Calculations on a 2D sheet of HfZrSe₃Te (in-plane strain: +1%, biaxial) with PBE (remark: doubtful) yield a density of states within about 0.2 eV of the Fermi level of 0.091 states/eV per atom.
Calculations on YSc₂Ga₃N₆ [Cm, monoclinic] with r2SCAN (remark: doubtful: it includes the strain energy of another functional's geometry) yield a formation energy of -1.11 eV/atom.